hexagonal Zr2B2C (space group No. 194) by PBEsol => calculated band gap 0.00 eV
cubic Ba4GeSb4 (space group No. 218) by r2SCAN+rVV10 => calculated band gap 0.64 eV
cubic ordered CsMg0.5Hg0.5Br3 (space group No. 225) by HSE06 => calculated band gap 1.79 eV
GaAlGeSiAs2 (space group P63mc) by r2SCAN+rVV10, without spin-orbit coupling, at 300 K => density-of-states mass of the electrons 2.86 mₑ, density-of-states mass of the holes 0.85 mₑ
cubic La4BiSe3 (lanthanum bismuth selenide) (space group No. 221) by r2SCAN+rVV10 => net moment 0.00 μB per atom
orthorhombic PdO2 (palladium dioxide) (space group No. 62) by HSE06 => calculated least direct gap 2.25 eV
tetragonal AgAlGeSe4 (space group No. 82) by r2SCAN+rVV10 => bulk modulus 40 GPa
tetragonal CaTm5MgS8 (calcium thulium magnesium sulfide) (space group No. 131) by r2SCAN, for the best-conducting or the mean polarisation => energy of the lowest plasmon for the best-conducting or the mean polarisation 1.77 eV
orthorhombic Rb2ZrAs2 (rubidium zirconium arsenide) (space group No. 72) by r2SCAN => net moment 0.00 μB per atom
orthorhombic BeAl2SnO6 (beryllium aluminum tin oxide) (space group No. 62) by HSE06 => net moment 0.00 μB per atom
rhombohedral BiTiSe2 (bismuth titanium selenide) (space group No. 166) by r2SCAN+rVV10 (remark: the magnetic order is undecided) => net moment 0.00 μB per atom
hexagonal La-Mg-Pd compound LaMg3Pd2 (space group No. 191) by r2SCAN => bulk modulus 69 GPa
orthorhombic CaLaAgSe2S (space group No. 62), (213)-oriented surface by r2SCAN => surface energy 0.65 J/m²
orthorhombic ordered Ba0.5Sr0.5ZrSe0.5S2.5 (space group No. 26), gap: own, wavelength: 1550, thickness: 500 by r2SCAN with independent particles and r2SCANh's gap => spread of the onset of absorption between polarisations 0.09 eV, absorption coefficient at 1550 nm 0.00 per μm, limiting solar efficiency of a film 500 nm thick 21.7 %, electronic permittivity by independent particles 7.76
tetragonal Y5Sn2Te5 (yttrium tin telluride) (space group No. 139) by r2SCAN => ratio of the second-greatest to the greatest of the three principal plasma energies 1, share of sunlight that a flat surface absorbs 55 %, transmittance of daylight through a film 200 nm thick 0.00 %, plasmonic quality −ε1/ε2 at 555 nm 0.00, reflectance at 555 nm 27 %, contrast of the reflectance between polarisations at 555 nm 7 points
tetragonal Cs2ZnAlAs2Br (space group No. 119), temperature: 300 by r2SCAN => lattice thermal conductivity along c at 300 K by the Boltzmann equation in r2SCAN 0.66 W/(m K)